First-principles data

rock salt ZnO with Si on 4.17% of the cation sites and compensating vacancies on 4.17% of the cation sites, stress-free, one quasi-random Zn44Si2O48 cell by r2SCAN+rVV10 => unit-cell volume per cation site 19.03 Å³
wurtzite-type GaN containing 2.08 at.% substitutional arsenic on an anion basis, stress-free conditions, Ga48N47As computational cell, 48 formula units reversing polarization by the lowest-barrier unconstrained path located by r2SCAN+rVV10 => volume per cation site (TS) 23.60 Å³, transition-state c/a ratio 1.655, calculated bandgap energy (at the transition state) 1.94 eV
antipolar Pbca phase of Hf0.5Zr0.5O2 with Sr and W substituted on 6.25% and 6.25% of the cation sites, respectively, 0 GPa, Hf14Zr14Sr2W2O64 quasirandom supercell, single configuration by r2SCAN+rVV10 => unit-cell volume per cation site 33.71 Å³
cation–anion codoped Pca2₁ ZrO2 (V on 6.25% of cation sites, N on 3.12% of anion sites), unstressed, one Zr30V2O62N2 SQS, uniform polarization inversion, polar → tetragonal → reversed polar by r2SCAN+rVV10 => volume per cation site (TS) 33.94 Å³, calculated bandgap energy (at the transition state) 2.26 eV
polar orthorhombic (Pca21) ZrO2 with Y on 12.5% of the cation sites and compensating vacancies on 3.12% of the O sites, (001) film at +2% biaxial strain, one quasi-random Zr28Y4O62 cell, uniform polarization reversal with the polar and spacer layers swapping roles by r2SCAN+rVV10 (remark: a more distorted form of the stress-free polar phase is lower) => volume per cation site (TS) 35.60 Å³, calculated bandgap energy (at the transition state) 3.93 eV
zinc blende GaN with Sr on 4.17% of the cation sites and Zr on 4.17% of the cation sites, stress-free, one quasi-random Ga44Sr2Zr2N48 cell by r2SCAN+rVV10 => unit-cell volume per cation site 23.57 Å³
manganese-doped wurtzite ZnO (4.17% of cation sites), fully relaxed, one Zn46Mn2O48 SQS, uniform switching through the layered hexagonal (P6_3/mmc) structure by r2SCAN+rVV10 => volume per cation site (TS) 22.51 Å³, transition-state c/a ratio 1.301
GaN in the NaCl (B1) structure containing 8.33% magnesium and 8.33% tin on the metal sites, 0 GPa, Ga40Mg4Sn4N48 quasirandom supercell, single configuration by r2SCAN+rVV10 => unit-cell volume per cation site 19.26 Å³
polar o-phase of Hf0.5Zr0.5O2 (Pca2₁), Hf16Zr16O64 SQS (one configuration), (011) film strained biaxially by 0%, collective polarization reversal, o-t-o path by r2SCAN+rVV10 => volume per cation site (TS) 33.66 Å³, calculated bandgap energy (at the transition state) 4.91 eV
Pca2₁ Hf0.5Zr0.5O2 with 6.25% Pr on cation sites, compensated by vacancies on 1.56% of O sites, no applied stress, Hf15Zr15Pr2O63 quasirandom supercell (one configuration), homogeneous reversal via polar-spacer layer interchange by r2SCAN+rVV10 (remark: the band's highest image may be no saddle; another path to the same state is lower; 4f levels left out) => volume per cation site (TS) 36.11 Å³, calculated bandgap energy (at the transition state) 3.87 eV
polar o-phase of ZrO2 (Pca2₁), +2% biaxially strained (101) film, homogeneous polarization reversal, O ions traversing the metal planes, Pbcm path by r2SCAN+rVV10 => volume per cation site (TS) 34.21 Å³, calculated bandgap energy (at the transition state) 4.47 eV
polar orthorhombic (Pca21) ZrO2 with Nd on 6.25% of the cation sites and compensating vacancies on 1.56% of the O sites, clamped to the polar phase's (111) plane at 0% biaxial strain, in its own lowest orientation, one quasi-random Zr30Nd2O63 cell by r2SCAN+rVV10 => unit-cell volume per cation site 34.48 Å³, half the trace of the in-plane stress tensor (tensile positive) 0.1 GPa
GaN:Mg,Si (16.7 and 16.7 cat%, respectively), layered hexagonal structure with the layers fixed flat, in-plane lattice fixed to that of wurtzite (0001) at -2% biaxial strain, one Ga32Mg8Si8N48 special quasirandom structure by r2SCAN+rVV10 => unit-cell volume per cation site 21.96 Å³, c/a ratio 1.700, half the trace of the in-plane stress tensor (tensile positive) -24.5 GPa
layered hexagonal ZnO, held flat, with Ga substituted on 12.5% of cation sites and 6.25% of cation sites left vacant for charge compensation, 0 GPa, Zn39Ga6O48 quasirandom supercell, single configuration by r2SCAN+rVV10 => unit-cell volume per cation site 22.13 Å³, c/a ratio 1.305
Pca2₁ Hf0.25Zr0.75O2 with 6.25% Al on cation sites, compensated by vacancies on 1.56% of O sites, no applied stress, Zr23Hf7Al2O63 quasirandom supercell (one configuration), homogeneous reversal via polar-spacer layer interchange by r2SCAN+rVV10 => volume per cation site (TS) 33.50 Å³, calculated bandgap energy (at the transition state) 4.11 eV
wurtzite AlN with In on 4.17% of the cation sites and Gd on 4.17% of the cation sites, stress-free, one quasi-random Al44In2Gd2N48 cell, uniform polarization reversal through the layered hexagonal structure by r2SCAN+rVV10 (remark: 4f levels left out) => volume per cation site (TS) 20.56 Å³, transition-state c/a ratio 1.287, calculated bandgap energy (at the transition state) 3.20 eV
Y-doped AlN in the planar-constrained layered hexagonal phase (16.7% overall cation substitution, dopants only in every other (0001) plane), Al40Y8N48 supercell, zero stress by r2SCAN+rVV10 => unit-cell volume per cation site 21.97 Å³, c/a ratio 1.279
antipolar Pbca-ZrO2 with 6.25% of the host cations replaced by lanthanum and 1.56% of the oxygen sites left vacant to compensate, epitaxially strained to the (111) plane of the polar phase at +2% biaxial strain, in its own lowest-energy orientation, single Zr30La2O63 SQS by r2SCAN+rVV10 => unit-cell volume per cation site 35.06 Å³, half the trace of the in-plane stress tensor (tensile positive) 6.2 GPa
antipolar Pbca-Hf0.5Zr0.5O2 with 12.5% of the host cations replaced by scandium and 3.12% of the oxygen sites left vacant to compensate, epitaxially strained to the (001) plane of the polar phase at -2% biaxial strain, in its own lowest-energy orientation, single Hf14Zr14Sc4O62 SQS by r2SCAN+rVV10 => unit-cell volume per cation site 33.03 Å³, half the trace of the in-plane stress tensor (tensile positive) -2.2 GPa